Simulation summary

Al5Ni4Ta (space group P4/mmm) was studied in PET-OMat-S (machine-learned potential) (remark: without LO-TO splitting), where its highest Γ-point phonon frequency equals 347 1/cm.

Within DFT-PBEsol, wurtzite-stannite ZnAg2SiS4 (remark: without LO-TO splitting) is found to have a highest Γ-point phonon frequency of 519 1/cm.

RbScHgBr6 (space group P312) was studied in PET-OMAD-S (machine-learned potential) (remark: without LO-TO splitting), where its highest Γ-point phonon frequency equals 245 1/cm.

Within DFT-PBEsol, MoV2CrN4 (space group P3m1) (remark: without LO-TO splitting) is found to have a highest Γ-point phonon frequency of 680 1/cm.